{"formula": "monoclinic VZrKO5", "sg": "C2/c", "xc": "r²SCAN", "⟨q_Bader⟩(K) [e]": 0.86, "⟨q_Bader⟩(Zr) [e]": 2.71, "⟨q_Bader⟩(V) [e]": 2.29, "⟨q_Bader⟩(O) [e]": -1.17}
{"formula": "monoclinic NpAgCsBr5", "sg": "C2/c", "xc": "r2SCAN+U", "⟨q_Bader⟩(Cs) [e]": 0.87, "⟨q_Bader⟩(Ag) [e]": 0.51, "⟨q_Bader⟩(Np) [e]": 2.00, "⟨q_Bader⟩(Br) [e]": -0.68}
{"formula": "cubic AlAgLaCa", "sg": "F-43m", "xc": "r²SCAN", "⟨q_Bader⟩(Ca) [e]": 1.33, "⟨q_Bader⟩(La) [e]": 1.22, "⟨q_Bader⟩(Ag) [e]": -1.18, "⟨q_Bader⟩(Al) [e]": -1.37}
{"formula": "rhombohedral Fe8VHf3", "sg": "R3m", "xc": "r²SCAN", "⟨q_Bader⟩(Hf) [e]": 1.35, "⟨q_Bader⟩(V) [e]": 0.76, "⟨q_Bader⟩(Fe) [e]": -0.60}
{"formula": "CsCl-type PdLu", "sg": "Pm-3m", "xc": "r²SCAN", "⟨q_Bader⟩(Lu) [e]": 1.59, "⟨q_Bader⟩(Pd) [e]": -1.59}
{"formula": "Sc3CuGa3", "sg": "C2/m", "xc": "r²SCAN", "⟨q_Bader⟩(Sc) [e]": 1.52, "⟨q_Bader⟩(Cu) [e]": -0.85, "⟨q_Bader⟩(Ga) [e]": -1.24}
{"formula": "Ba2Sr5", "sg": "C2/m", "xc": "r²SCAN", "⟨q_Bader⟩(Ba) [e]": 0.38, "⟨q_Bader⟩(Sr) [e]": -0.15}
{"formula": "tetragonal InNi7Sb2", "sg": "I4/mmm", "xc": "r²SCAN", "⟨q_Bader⟩(Ni) [e]": -0.14, "⟨q_Bader⟩(In) [e]": 0.52, "⟨q_Bader⟩(Sb) [e]": 0.22}
{"formula": "tetragonal ScAgCaF6", "sg": "P4_2nm", "xc": "r²SCAN", "⟨q_Bader⟩(Ag) [e]": 0.80, "⟨q_Bader⟩(Ca) [e]": 1.70, "⟨q_Bader⟩(Sc) [e]": 2.25, "⟨q_Bader⟩(F) [e]": -0.79}
{"formula": "tetragonal Sn2Sc6CN", "sg": "P4/mmm", "xc": "r²SCAN", "⟨q_Bader⟩(Sc) [e]": 1.49, "⟨q_Bader⟩(Sn) [e]": -2.24, "⟨q_Bader⟩(C) [e]": -2.38, "⟨q_Bader⟩(N) [e]": -2.08}
{"formula": "hexagonal Sn3Y5Se", "sg": "P6_3/mcm", "xc": "r²SCAN", "⟨q_Bader⟩(Y) [e]": 1.57, "⟨q_Bader⟩(Sn) [e]": -2.12, "⟨q_Bader⟩(Se) [e]": -1.49}
{"formula": "Ba3PuZr2O9", "sg": "P-3m1", "xc": "r2SCAN+U", "⟨q_Bader⟩(Ba) [e]": 1.58, "⟨q_Bader⟩(Pu) [e]": 2.40, "⟨q_Bader⟩(Zr) [e]": 2.64, "⟨q_Bader⟩(O) [e]": -1.38}
{"formula": "orthorhombic AuBa4LiO6", "sg": "Cmcm", "xc": "r²SCAN", "⟨q_Bader⟩(Li) [e]": 0.89, "⟨q_Bader⟩(Ba) [e]": 1.51, "⟨q_Bader⟩(Au) [e]": 0.94, "⟨q_Bader⟩(O) [e]": -1.31}
{"formula": "rhombohedral Hg2KRbBr6", "sg": "R3", "xc": "r2SCAN+rVV10", "⟨q_Bader⟩(Rb) [e]": 0.87, "⟨q_Bader⟩(K) [e]": 0.88, "⟨q_Bader⟩(Hg) [e]": 0.76, "⟨q_Bader⟩(Br) [e]": -0.54}
{"formula": "monoclinic V3ZrO9", "sg": "Cc", "xc": "r2SCAN+U", "⟨q_Bader⟩(Zr) [e]": 2.76, "⟨q_Bader⟩(V) [e]": 2.29, "⟨q_Bader⟩(O) [e]": -1.07}
{"formula": "Y5Pd2Ag", "sg": "I4/mcm", "xc": "r²SCAN", "⟨q_Bader⟩(Y) [e]": 1.38, "⟨q_Bader⟩(Pd) [e]": -2.24, "⟨q_Bader⟩(Ag) [e]": -2.29}